At the r2SCAN+rVV10 level, the (11-20) face of SnC (tin carbide) [No. 166] (t<sub>film</sub> = 5.3 Å) shows an average DOS within approximately ±0.2 eV of the Fermi level of 0.341 states/eV per atom.
At the PBEsol level, the (11-20) surface of TaNbN2 [P-6m2] (4.4 Å film) shows an average DOS within approximately ±0.2 eV of the Fermi level of 0.831 states/eV per atom.